Calculated properties

amorphous HfO2 with 6.7 OH per nm², reaction O-H* + Hf(NMe2)4 → O-Hf(NMe2)3* + HNMe2 (Hf(NMe2)4 = tetrakis(dimethylamido)hafnium) at a full inhibitor layer of dichlorodimethylsilane (bound by SiMe2Cl2 + H* → SiC2H6Cl* + HCl; 3.3 per nm²), less one molecule per cell,, 1.19 nm² cell, gas at 10 Pa by transition-state theory on r²SCAN+rVV10 (remark: not checked against measurements; one patch of a glass that a learned potential made; the top may be a constrained point on the way into the layer; with estimated vibrations) -> Arrhenius activation energy referenced to the adsorbed state at 250 °C 0.32 eV, log10(ν / s⁻¹) of the reaction out of the adsorbed state at 250 °C 8.7, log10(k/s⁻¹) from the adsorbed state at 250 °C 5.6, log10 kr (reverse reaction, kr in s⁻¹) at 250 °C 7.2, log10 of the reaction probability at 250 °C -7.3
TiN(100) (clean surface), bis(ethylcyclopentadienyl)ruthenium adsorbed on a full inhibitor layer of butylsilane (bound by SiH3(nBu) → SiC4H11* + ½ H2; 5.6 per nm²), slab cell with a surface area of 1.78 nm² by r²SCAN+rVV10 -> nearest-neighbor distance from the molecule's Ru to inhibitor H 3.17 angstrom, z(Ru, precursor) − z(top heavy atom, undisturbed layer) 3.5 angstrom, net molecular charge in the adsorbed state (Bader partitioning) 0.01 e
bare W(110), tetrakis(dimethylamido)molybdenum adsorbed on a full inhibitor layer of aniline (bound by aniline → C6H6N* + ½ H2; 2.7 per nm²), 1.48 nm² cell by r²SCAN+rVV10 (remark: not checked against measurements) -> adsorption energy of the intact molecule, negative when bound -0.81 eV
bare Ru(10-10), reaction [C6H5N]H* + MoO2Cl2 → [C6H5N]MoOCl2(OH)* at a full inhibitor layer of aniline (bound by aniline → C6H6N* + ½ H2; 3.3 per nm²), 0.92 nm² cell by optB88-vdW//r²SCAN+rVV10 (remark: not checked against measurements; its electronic state is in doubt; r2SCAN+rVV10's magnetism here may be an artefact) -> reaction energy to the adsorbed products, relative to the separated reactants -0.95 eV
α-cristobalite SiO2(101) with 4.9 single silanols per nm², reaction Ru(tmm)(CO)3 → Ru(tmm)(CO)2* + CO (Ru(tmm)(CO)3 = tricarbonyl(trimethylenemethane)ruthenium) at a full inhibitor layer of (dimethylamino)trimethylsilane (bound by SiMe3(NMe2) + H* → SiC3H9* + C2H7N; 2.5 per nm²), 1.63 nm² cell, gas at 10 Pa by transition-state theory on r²SCAN+rVV10 (remark: not checked against measurements; with estimated vibrations) -> log10 of the net turnover frequency in s⁻¹ at 150 °C, neglecting competing reactions -25.2, log10 of the net turnover frequency in s⁻¹ at 250 °C, neglecting competing reactions -20.4, log10 of the net turnover frequency in s⁻¹ at 350 °C, neglecting competing reactions -17.1
non-crystalline Al₂O₃ with 7.2 surface OH groups per square nanometer, WF6 adsorbed on a full inhibitor layer of (dimethylamino)trimethylsilane (bound by SiMe3(NMe2) + H* → SiC3H9* + C2H7N; 2.7 per nm²), slab cell with a surface area of 1.11 nm² by transition-state theory on r²SCAN+rVV10 (remark: not checked against measurements; one patch of a glass that a learned potential made; the slab has a lower form; with estimated vibrations) -> activation energy of non-dissociative desorption at 400 °C (Arrhenius) 0.31 eV, log10 of the desorption prefactor of the molecularly adsorbed species in s⁻¹ at 400 °C 15.5, decadic logarithm of the molecular desorption rate constant in s⁻¹ at 250 °C 12.4, decadic logarithm of the molecular desorption rate constant in s⁻¹ at 400 °C 13.1
clean (111) facet of Cu, reaction [C6H5O]* + HfCl4 → Cl* + [C6H5O]HfCl3 at a full inhibitor layer of phenol (bound by phenol → C6H5O* + ½ H2; 4.7 per nm²), less one molecule per cell,, 10 Pa gas pressure, 1.48 nm² cell by transition-state theory on rev-vdW-DF2//r²SCAN+rVV10 (remark: not checked against measurements; no saddle was found; the products lie above the transition state; with estimated vibrations) -> log10 of the reaction probability at 250 °C 0.0
bare NiSi(010), in the setting Pnma, whose b is the shortest axis, reaction HfCp(NMe2)3 → Hf(NMe2)3* + C5H5* (with further changes of bonds; HfCp(NMe2)3 = (cyclopentadienyl)tris(dimethylamido)hafnium), 1.13 nm² cell, gas at 10 Pa by transition-state theory on rev-vdW-DF2//r²SCAN+rVV10 (remark: this method missed its lab check on sticking probabilities; a lower path may exist; crowded by its periodic images; other bonds change too; the product can fall back, so it assumes a further step that takes 1 s; the slab has a lower form; with estimated vibrations) -> log10 of the net turnover frequency in s⁻¹ at 150 °C, neglecting competing reactions -5.6, log10 of the net turnover frequency in s⁻¹ at 250 °C, neglecting competing reactions -3.9, log10 of the net turnover frequency in s⁻¹ at 350 °C, neglecting competing reactions -5.9, log10 of the net turnover frequency in s⁻¹ at 450 °C, neglecting competing reactions -7.9